Calculated properties

1. AlIn3P4 (I-42m): an independent-particle absorption spectrum (r2SCAN+rVV10, shifted to HSE06's gap) theoretical maximum solar cell efficiency for a film 30 nm thick 5.4 %, calculated offset of the absorption edge above Eg 0.06 eV, birefringence at 589 nm 0.024, 589 nm refractive index 3.35